In the lab, NdPO4 (P21/c) shows a refractive index of 1.793 (monazite, at 589 nm, least principal value, natural mineral). When NdPO4 (P21/c) (on the r2SCAN+D4 structure) is calculated with r²SCAN (remark: of the electrons alone, at long wavelengths), the refractive index is 1.82 and the birefringence is 0.0685.
We ran r2SCAN+rVV10 with independent particles and G0W0's gap on BiSbTeSe2 (R3m) (geometry from r2SCAN plus rVV10 nonlocal correlation) (remark: at long wavelengths) and found that its refractive index is 4.71 and its birefringence is 0.368.
As measured, NaBr (Fm-3m) has a refractive index of 1.609 (at 5000 nm). We ran B3LYP on B1 sodium bromide (remark: of the electrons alone, at long wavelengths) and found that its refractive index is 1.63 and its birefringence is 0.000.
Experimentally, CuSO4 (Pnma) has a refractive index of 1.733 (chalcocyanite, at 589 nm). We ran revPBE on CuSO4 (Pnma) (remark: it relaxed far from the starting structure; of the electrons alone, at long wavelengths) and found that its refractive index is 2.57 and its birefringence is 0.545.
Experimentally, LiNbO3 (R3c) has a refractive index of 2.2 (at 1060 nm, 298 K) and a size of the birefringence of 0.09 (single crystal, at 589 nm). We ran RPBE on ferroelectric lithium niobate (remark: of the electrons alone, at long wavelengths) and found that its refractive index is 2.24 and its birefringence is 0.0949.
Measurements on RbCl (Fm-3m) find a refractive index of 1.4936 (cubic, at 589 nm). We ran HSE06 on rock-salt rubidium chloride (Fm-3m) (geometry from r2SCAN plus rVV10 nonlocal correlation) (remark: on the structure from r²SCAN+rVV10, of the electrons alone, at long wavelengths) and found that its refractive index is 1.50 and its birefringence is 0.000.
Experiment gives Be3Al2Si6O18 (P6/mcc) a refractive index of 1.598 (beryl, at 589 nm, single tabulated index) and a size of the birefringence of 0.006 (beryl, aquamarine and emerald). When Be3Al2Si6O18 (beryllium aluminum silicate) (P6/mcc) is calculated with RPBE (remark: of the electrons alone, at long wavelengths), the refractive index is 1.59 and the birefringence is 0.00523.
When BiTeI (bismuth telluroiodide) (P3m1) (geometry from r2SCAN plus rVV10 nonlocal correlation) is calculated with r2SCAN with spin-orbit coupling (remark: by independent particles and with the shift to HSE06's gap, at long wavelengths), the refractive index is 3.84 and the birefringence is 0.673.